Calculated properties

* 4H-SiC (P63mc), C on Si's site next to interstitial C, 4H polytype, charge +2, Cs symmetry, local vibrational mode: the highest of 5, shared by the defect's C and C: DFT (r2SCAN) E<sub>kin</sub>(atom)/E<sub>kin</sub>(mode) for the other of the two C atoms in the defect 0.49, proportion of the vibrational mode's kinetic energy carried by one atom of the defect's carbon pair 0.48, angle between the c axis and the displacement of the other of the two C atoms in the defect 55 deg
* Ca-doped polar orthorhombic Hf<sub>0.5</sub>Zr<sub>0.5</sub>O<sub>2</sub> (Pca2₁) with Ca on 3.12% of cation sites and charge-compensating vacancies on 1.56% of O sites, (111) film at +1% biaxial strain, one quasi-random Zr16Hf15CaO63 cell, uniform polarization reversal with oxygen crossing the cation planes, through Pbcm: DFT (PBEsol) (remark: not checked against measurements) barrier height for polarization switching 154.3 meV per formula unit, ΔE(reversed − initial), same dopant site occupancy 0.0 meV per formula unit, P<sub>s</sub> = ΔP/2 along the c axis 67.0 μC/cm²
* a-InGaZnO<sub>4</sub> (low density, 5.24 g/cc), Ga atom (with a share of the trapped electrons; neighbours O at 1.85, 1.86 and 1.97 Å; nearest metal Ga at 2.67 Å; 1.67 Å from the defect) at an O vacancy (charge 0; the missing O was bonded to 2 Ga and 1 Zn; nearest metals Ga at 1.6 Å, Ga at 1.7 Å, Zn at 2.6 Å, Ga at 3.3 Å and Zn at 3.5 Å): DFT (r2SCAN) (remark: not checked against measurements; a learned potential made the glass; with the core hole its sign may differ) initial-state Ga 1s core-level binding energy shift relative to the Ga average in the defect-free film 0.25 eV, ΔE<sub>B</sub>(Ga 1s, initial state) with respect to the same site in the defect-free cell 0.29 eV
* surface reaction RuHF4* + H* ⟶ RuF4* + H2* on the Ru(0001) slab: r2SCAN+rVV10//rev-vdW-DF2 (remark: the same calculation in rev-vdW-DF2 missed its lab check; a much lower path may exist; DFT didn't follow the whole path) activation barrier with respect to the separately adsorbed reactants 1.23 eV
* oxidation of the Si–H bond in SiH<sub>3</sub>-H by H<sub>2</sub>O<sub>2</sub> in aqueous solution, 3 further explicit waters, etchant at 1 mol/L, one-step oxidation: PBE0-D3(BJ)/SMD//B3LYP-D4 (remark: this method missed its lab check) maximum Gibbs energy rise from the reactants or any minimum to a later transition state at 25 °C 127.7 kJ/mol, per-bond log10 TST rate (rate in s⁻¹) for 1 M etchant at T = 25 °C -9.6
* two-atom system of uncharged Ar and Rb in free space, lowest electronic state found, relative to the separate atoms: scalar-relativistic PBE0 (remark: not checked against measurements) two-body interaction energy at 0.5 Å separation 1266.5 eV, two-body interaction energy at 0.6 Å separation 727.5 eV, two-body interaction energy at 0.7 Å separation 458.3 eV, two-body interaction energy at 0.8 Å separation 304.5 eV, two-body interaction energy at 0.9 Å separation 206.2 eV, two-body interaction energy at 1 Å separation 139.9 eV
* the gas-phase reaction AlFI2 → AlFI + I: ωB97M-V//PBE0-D3(BJ) (remark: not checked against measurements) ΔH<sub>rxn</sub> at 298 K 322.5 kJ/mol
* HfAl<sub>2</sub>O<sub>5</sub> (amorphous), reaction Al-O + HF → Al-F + H-O of one molecule with one Al-O bond, at one 1.82 Å bond picked as typical, with the attacked Al bonded to 5 O, and the leaving O to 3 Al at angles of 98° and 132° to the bond: r2SCAN+rVV10 (remark: a learned potential made the glass; the molecule splits at another bond first; the attacked bond doesn't fully break) calculated Γ–Γ gap of the periodic cell in the product configuration 4.71 eV
* near-interface Si dangling bond backed by three C, SiO<sub>2</sub> on 4H-SiC(11-20), 0.8 Å into the 4H-SiC from interface 2, total charge 0, reaction: Si-H → bare Si + H in a nearby bond: RPBE (remark: one path at one site in one model; the bonds that change differ from those named; an end point may not be fully relaxed; the path dips below its end; the same calculation in HSE06 missed its lab check) ΔE<sub>rxn</sub> 2.65 eV
* OH-terminated amorphous SiO<sub>2</sub> (4.1 OH nm⁻²), MoCl5 adsorbed on a full inhibitor layer of butylphosphonic acid (bound by BuPO3H2 + OH* → PC4H10O3* + H2O; 3.4 per nm²), 1.45 nm² cell, gas at 10 Pa: transition-state theory on r2SCAN+rVV10 (remark: not checked against measurements; one patch of a glass that a learned potential made; the slab has a lower form; with estimated vibrations) common logarithm of the fraction of sites occupied by the intact molecule at equilibrium at 400 °C, disregarding reactions -8.4
* diamond cubic Si, C<sub>Si</sub>–Cr<sub>i</sub>, charge 0, spin 2, about Cs symmetry, nucleus: Si with 4 Si at 2.31 to 2.39 Å and 1 Cr at 2.57 Å, 2.57 Å from the atom with the most spin: hybrid DFT (HSE06) Voronoi spin population of the atom 0.031 electrons, s contribution to the site's PAW-sphere spin magnetisation -0.003 electrons, site-projected net spin of p character (PAW sphere) 0.003 electrons, d-projected spin magnetization within the atom's PAW sphere 0.004 electrons
* hexagonal Lu<sub>5</sub>NiPb<sub>3</sub> (No. 193), r2SCAN structure: r2SCAN with spin–orbit coupling + Boltzmann transport with a constant relaxation time (remark: the same calculation in r2SCAN missed its lab check on Hall coefficients for a constant mean free path) ordinary Hall coefficient for B ∥ a and ω<sub>cτ</sub> ≪ 1 at 295 K (R<sub>H</sub> < 0 for electrons) -3.88 ×10⁻¹⁰ m³/C, initial slope dρ_H/dB of the ordinary Hall resistivity at 295 K for B ∥ c (negative if electron-like) -5.42 ×10⁻¹⁰ m³/C, orientationally averaged weak-field ordinary Hall coefficient at 295 K -4.40 ×10⁻¹⁰ m³/C